Simulation summary

Q: What does r2SCAN+rVV10 with HSE06 band edges give for the BeS(110)/RbHoO2(10-14) heterojunction, coincidence cell 3 (remark: 4f levels left out)?
A: The valence band offset ΔEv (positive if lower in RbHoO2) is 0.0568 eV and the conduction band offset ΔEc (positive if lower in RbHoO2) is -0.929 eV.

Q: What does r2SCAN+rVV10 with HSE06 band edges give for a film of AlB2(0001) on ZnRh2O4(111) (remark: this method failed a lab check: a barrier's change between two metals on one substrate)?
A: The electron injection barrier is 0.629 eV and the hole injection barrier is 2.31 eV.